- amorphous phase of InGaZnO<sub>4</sub> (3 K/ps quench), H on metal at interstitial H (charge -1): LAK on r2SCAN geometries (remark: such values missed their lab check, which had only other elements; a learned potential made the glass; most sites include a lasting rearrangement of the glass; most sites probably have a lower form) size of the quadrupole coupling C_Q of ²H (mean over the 5 sites where it's bonded to 1 In and 1 Zn) 0.058 MHz, size of the quadrupole coupling C_Q of ²H (mean over the 3 sites where it's bonded to 1 In and 2 Zn) 0.035 MHz, size of the quadrupole coupling C_Q of ²H (mean over the 4 sites where it's bonded to 2 Zn) 0.047 MHz
- amorphous indium gallium oxide with an atomic In:Ga ratio of 1:5, O atom (neighbours Ga at 1.83 Å (which has 4 O), Ga at 1.90 Å (5 O), Ga at 1.94 Å (5 O); H at 2.26 Å; 2.26 Å from the defect) at interstitial H (charge 0; as H on metal; nearest metals Ga at 2.1 Å, Ga at 2.1 Å, Ga at 2.6 Å, Ga at 3.0 Å and Ga at 3.1 Å): HSE06 on r2SCAN geometries (remark: a learned potential made the glass; this form is never the stable one in HSE06) s contribution to the local spin moment in the PAW sphere 0.004 electrons, atomic p spin population (PAW sphere) 0.061 electrons
- ZrO<sub>2</sub>:Al (Pca2₁, 6.25% cation-site substitution, 1.56% of O sites vacant for charge balance), (111) film at 0% biaxial strain, one quasi-random Zr30Al2O63 cell, single domain, axis 1 the long one and 3 along the polarization as counted from fluorite: r2SCAN+rVV10 elastic constant C33 without internal-strain relaxation 437 GPa
- the reaction CH2C* → CH2* + C* on Al/Co-terminated CoAl(110): harmonic transition-state theory on optB88-vdW//rev-vdW-DF2 (remark: the same calculation in rev-vdW-DF2 missed its lab check on barriers) log10 of the forward rate constant in s⁻¹ at 200 °C -7.5, log10 of the forward rate constant in s⁻¹ at 300 °C -4.0, log10 of the forward rate constant in s⁻¹ at 400 °C -1.4
- conversion of Si<sub>3</sub>H<sub>8</sub>* + Br* to SiH<sub>3</sub>SiH<sub>2</sub>SiH<sub>2</sub>* + HBr* on the Si termination of C49-TiSi<sub>2</sub>(021) (cell axes a < c < b): harmonic transition-state theory on RPBE//rev-vdW-DF2 log10 of the backward rate constant in site⁻¹ s⁻¹ at 300 °C and unit coverages 11.2
- non-crystalline SiO<sub>2</sub>, one He atom, at one cell's lowest site, centred 3.05 Å from the nearest atom of the undisturbed glass, closest contact He to O 3.06 Å, at rest: r2SCAN+rVV10 (remark: a learned potential made the glass) highest harmonic vibrational wavenumber of the guest in the rigid glass 120 cm-1, 2nd highest harmonic frequency of the guest (host atoms fixed) 70 cm-1
- amorphous indium zinc oxide with an atomic In:Zn ratio of 1:1, O atom (of a hydroxyl; neighbours In at 2.15 Å (which has 6 O), In at 2.16 Å (5 O), In at 2.64 Å (6 O); H at 0.970 Å; 0.97 Å from the defect) at interstitial H (charge +1; as a hydroxyl; nearest metals In at 2.5 Å, In at 2.6 Å, In at 2.9 Å, In at 3.2 Å and Zn at 3.2 Å): r2SCAN ΔSCF (remark: a learned potential made the glass; includes a lasting rearrangement of the glass; without the cell's charged background, about 0.2 eV higher per unit of positive charge) ΔBE(O 1s) relative to the O mean in the defect-free film 2.15 eV
- CH<sub>2</sub>NC* + O* → CHNC* + OH* step on the (111) surface of Mo: optB88-vdW//rev-vdW-DF2 (remark: the same calculation in rev-vdW-DF2 missed its lab check) activation barrier with respect to the separately adsorbed reactants 1.08 eV
- CoSi<sub>2</sub>(111) (bare, Si-Co-Si termination), surface Co atom (bonded to 7 Si, and to Sn of the adsorbate; 0.3 Å below the adsorbate-free surface's top heavy atom) beside intact adsorbed Sn(NMe2)4, coverage 0.91 per nm²: r2SCAN ΔSCF on r2SCAN+rVV10 geometries (remark: its lab check passed, but had no case like this; partly dissociated, with a bond stretched by over 18%; at best metastable, as a reacted form is lower) Co 2p3/2 CLS relative to the substrate component -0.07 eV, Co 2p3/2 BE shift from the substrate line (initial-state part only) 0.09 eV, final-state component of the Co 2p3/2 CLS (referenced to the substrate line) -0.16 eV
- hydrogen transfer from adsorbed SiHN(C(CH<sub>3</sub>)(NCH<sub>3</sub>))(CH<sub>3</sub>) to the Cu(111) surface leaving adsorbed SiN(C(CH<sub>3</sub>)(NCH<sub>3</sub>))(CH<sub>3</sub>): rev-vdW-DF2 (remark: this method missed its lab check) intrinsic activation energy of the surface step, from the adsorbed reactant 0.42 eV
- gas-phase reaction RhH(CO)4 → Rh(CO)4 + H: PBE0-D3(BJ) (remark: not checked against measurements) molar reaction enthalpy at 298 K 269.0 kJ/mol, entropy change of the reaction at 298 K and 1 bar 114 J/(mol K)
- Mo-covered tetragonal MoSi<sub>2</sub>(112) surface with Si termination (atomic Mo adlayer), 1.24 nm² cell: r2SCAN+rVV10//rev-vdW-DF2 (remark: not checked against measurements; at best metastable in rev-vdW-DF2; lies above a mixture of thinner and denser layers in rev-vdW-DF2; may be far too high, as forms that rebuild the surface were set aside) ΔE<sub>f</sub> per adsorbate at 11.3 nm^-2 vs. Mo(s), mean 0.68 eV
- YAl<sub>3</sub>N<sub>4</sub> [Cm, No. 8], aluminum-site zinc, an ordered alloy, on the 2a site with 4 N neighbours at a mean 1.96 Å: r2SCAN with HSE06 band edges (remark: may be too deep; the host's gap may be too narrow; this method missed its lab check) E(0/1-) - E<sub>VBM</sub> 0.97 eV, E<sub>CBM</sub> - E(0/1-) 2.74 eV
- Ta on Mo's site beside O on S's site in free-standing monolayer 2H-MoS2: rev-vdW-DF2 (remark: a lower bound, as the guest's own compounds aren't counted; not checked against measurements) ΔE<sub>f</sub>(q = 0) at the Mo-rich limit, with μ_Ta set by Ta(bcc) and μ_O by O<sub>2</sub>(g) -3.24 eV, ΔE<sub>f</sub>(q = 0) at the S-rich limit, with μ_Ta set by Ta(bcc) and μ_O by O<sub>2</sub>(g) -4.58 eV
- monoclinic HfO<sub>2</sub> [P2<sub>1</sub>/c, No. 14], hafnium-site silver, net spin 0 μB at charge +1 and 1 μB at charge 0: DD-r2SCAN (remark: one charge is never the lowest (negative U)) E(1+/0) - E<sub>VBM</sub> 1.68 eV, E<sub>CBM</sub> - E(1+/0) 4.90 eV
- diamond cubic Si, iron–zinc defect pair (Fe<sub>i</sub>–Zn<sub>Si</sub>), net spin 4 μB at charge 0 and 3 μB at charge -1: HSE06 + one-dimensional multiphonon theory (remark: the carrier changes its orbital on the way; from an extrapolated curve; other routes probably dominate; such values missed their lab check badly, and real capture can be far faster) electron-capture cross section of the 0 charge state at 300 K, direct multiphonon process 3.1e-17 cm², electron-capture cross section of the 0 charge state at 150 K, direct multiphonon process 2.8e-18 cm², electron-capture cross section of the 0 charge state at 450 K, direct multiphonon process 1.2e-16 cm², C<sub>n</sub> (300 K, direct multiphonon capture, defect charge q = 0 before capture) 6.4e-10 cm³/s, activation energy of the electron capture cross-section near 300 K, charge state 0 0.09 eV
- the gas-phase ion-pair formation e⁻ + i-C4H10 → iBu⁺ (rearranged) + H⁻ + e⁻, parent molecule: isobutane: ωB97M-V//ωB97X-D3(BJ) (remark: not checked against measurements) thermochemical threshold at 0 K 9.90 eV
- ScOsB<sub>2</sub> [Pnma, No. 62], r2SCAN structure, axes b < a < c: LAK ρλ along the a axis at constant λ 28.5 ×10⁻¹⁶ Ω m², (ρ₀λ)_b, constant mean free path 32.9 ×10⁻¹⁶ Ω m², resistivity–mean free path product for transport along c, constant-λ approximation 34.4 ×10⁻¹⁶ Ω m², product of bulk resistivity and electron mean free path ρ<sub>0λ</sub> (constant λ, conductivity averaged over directions) 31.7 ×10⁻¹⁶ Ω m²
- gas-phase reaction InH(NMe2)2 → InH(NMe2) + NMe2: r2SCAN-D4//PBE0-D3(BJ) (remark: not checked against measurements) BDE at 298 K 214.2 kJ/mol
- an isolated pair of neutral Mg and Hf atoms, lowest electronic state found, relative to the separate atoms: scalar-relativistic Hartree-Fock (remark: not checked against measurements) interatomic potential at 0.25 Å 8231.4 eV, interatomic potential at 0.3 Å 5235.2 eV, interatomic potential at 0.35 Å 3472.5 eV, interatomic potential at 0.4 Å 2404.7 eV, interatomic potential at 0.45 Å 1718.9 eV, interatomic potential at 0.5 Å 1251.0 eV
- amorphous 1:2:1 indium-gallium-zinc oxide, Ga atom (bonded to 4 O; 2.86 Å from the defect) at interstitial H (charge -1; as a hydroxyl; nearest metals In at 2.6 Å, Ga at 2.6 Å, In at 2.6 Å, Ga at 2.9 Å and Ga at 3.3 Å): HSE06 on r2SCAN geometries (remark: such values missed their lab check; a learned potential made the glass; metals trap two of the electrons, and in HSE06 such forms are almost never as stable as charge +1; includes a lasting rearrangement of the glass) C_Q(⁷¹Ga) 8.6 MHz
- the gas-phase reaction Al(C2H5)2(acac) → Al(C2H5)(acac) + C2H5, acac: acetylacetonate: ωB97M-V//PBE0-D3(BJ) (remark: not checked against measurements) molar reaction enthalpy at 298 K 312.4 kJ/mol
- gaseous Sn(acac)2, name: bis(acetylacetonato)tin: B2GP-PLYP-D3(BJ)//ωB97X-D3(BJ) (remark: not checked against measurements) ionisation energy (vertical) 8.48 eV, AIE 7.53 eV, adiabatic electron affinity 0.27 eV, vertical electron detachment energy of the anion 0.85 eV
- gaseous CaCl2⁺, doublet, cation of: calcium dichloride: ωB97X-D3(BJ) energy of zero-point vibrations 0.055 eV